[rev-vdW-DF2] BH2OC(CH3)(CHC(CH3)(O)) adsorbed on Ru(0001): shortest adsorbate-to-substrate B–Ru bond distance = 2.13 Å, shortest adsorbate-to-substrate H–Ru bond distance = 1.76 Å, shortest adsorbate-to-substrate O–Ru bond distance = 2.05 Å, shortest adsorbate-to-substrate C–Ru bond distance = 2.19 Å, length of the longest B-H bond within the adsorbed species = 1.37 Å, d_B–O of the adsorbed species = 1.43 Å